DFT results

Fe3Sb (space group Pm-3n, No. 223) by r2SCAN -> shear modulus 34 GPa, Young's modulus 95 GPa
Tl4Pb2Bi (space group Immm) by r2SCAN -> shear modulus 8 GPa, Young's modulus 22 GPa
LaW2Al4 (space group I4/mmm, No. 139) by r2SCAN -> formation energy -0.23 eV/atom
GeSbSe (space group C2/m, No. 12) by HSE06 with spin-orbit coupling -> inversion energy by HSE06 (negative if inverted) 1.20 eV, band gap by HSE06 with spin-orbit coupling 0.37 eV, topological band gap by HSE06 0.00 eV